Simulation summary

crystal & symmetry & system & theory & remark & ΔH$_{f}$ [eV atom⁻¹] \\
\hline
ordered WTe$_{0.25}$S$_{1.75}$ & Pm, No. 6 & - & MS-PBEl & doubtful: it includes the strain energy of another functional's geometry & -0.47 \\
Al3 F18 Gd2 La1 & Immm, No. 71 & - & DFT (PBEsol) & - & -3.80 \\
Pd5Al6 & C2/m & - & PET-MAD-S 1.6 (machine-learned potential) & - & -0.83 \\
Bi1 O2 Pr2 & I4/mmm, No. 139 & - & BEEF-vdW & doubtful: it includes the strain energy of another functional's geometry & -2.62 \\
Ir1 O8 Ti2 W1 & Cmm2, No. 35 & - & BLYP & - & -2.40 \\
Br3 Cl1 I4 Zr4 & P1, No. 1 & - & r2SCAN+D3(BJ) & - & -1.51 \\
Cu1 Ni1 Ru1 & Imm2, No. 44 & - & MACE-MPA-0 (machine-learned potential) & - & 0.21 \\
Co1 Ni3 Pd3 & R3m, No. 160 & - & DFT (PBEsol) & - & 0.08 \\
In1 Nb1 O3 & R$\bar{3}$, No. 148 & - & r2SCAN+rVV10 & - & -2.31 \\
Al1 Ga6 N7 & I$\bar{4}$m2, No. 119 & - & r2SCAN+rVV10 & - & -0.84 \\
Cd1 K2 S4 Sn1 & I$\bar{4}$2m, No. 121 & - & r2SCAN+D3(BJ) & - & -1.12 \\
Ba1 La2 O12 Sr1 Ti4 & I4/mmm, No. 139 & - & DFT (PBEsol) & - & -3.35 \\
As1 Bi1 Rh2 & P2$_{1}$/c, No. 14 & - & hybrid DFT (HSE06) & doubtful: it includes the strain energy of another functional's geometry & -0.53 \\
Cu2 H1 P1 S4 & P1, No. 1 & - & DFT (PBEsol) & - & -0.27 \\
Hg1 Li2 Se4 Si1 & I$\bar{4}$2m, No. 121 & - & DFT (r2SCAN) & - & -0.84 \\
Ge5 Si7 & Pmm2, No. 25 & - & hybrid DFT (HSE06) & - & 0.02 \\
Ni4 Ru1 & I4/m, No. 87 & - & PET-OMat-S (machine-learned potential) & - & 0.07 \\
Al5 Co4 Mn1 & P4/mmm, No. 123 & - & DFT (PBEsol) & - & -0.54 \\
Ga3 La1 & C2/m, No. 12 & - & DFT (PBEsol) & - & -0.63 \\
Ag1 Al1 Pd7 & Imm2, No. 44 & - & DFT-LDA & doubtful: it includes the strain energy of another functional's geometry & -0.28 \\
VCoNi2Si5 & Imm2 & - & TM & doubtful: it includes the strain energy of another functional's geometry & -0.48 \\
Ag1 La1 & Pnma, No. 62 & - & DFT (r2SCAN) & - & -0.28 \\
Al4 Co7 Ru1 Ta4 & P$\bar{4}$3m, No. 215 & - & DFT (r2SCAN) & - & -0.53 \\
Fe2PtB2 & P4/mbm & - & WC & doubtful: it includes the strain energy of another functional's geometry & -0.19 \\
Al1 Cu1 Lu1 & P$\bar{6}$2m, No. 189 & - & hybrid DFT (HSE06) & doubtful: it includes the strain energy of another functional's geometry & -0.48 \\
Ge1 Ni3 Te2 & P6$_{3}$/mmc, No. 194 & - & r2SCAN+rVV10 & - & -0.26 \\
AgGe2As3 & Cc & - & MS0 & doubtful: it includes the strain energy of another functional's geometry & 0.02 \\
Se3 V2 & C2/m, No. 12 & - & HSE06+D3(BJ) & doubtful: it includes the strain energy of another functional's geometry & -0.78 \\
Hf2Sn3Se10 & C2/m & sheet, 1 layer & MACE-MPA-0 (machine-learned potential) & doubtful: it includes the strain energy of another functional's geometry & -0.72 \\
Cl1 Cs2 H1 O1 & P2$_{1}$/m, No. 11 & - & DFT (PBEsol) & - & -1.62 \\
Al3 B2 Ga3 P8 & R3m, No. 160 & - & DFT (r2SCAN) & - & -0.41 \\
Li1 Nb1 O2 & R3m, No. 160 & - & DFT-LDA & doubtful: it includes the strain energy of another functional's geometry & -2.74 \\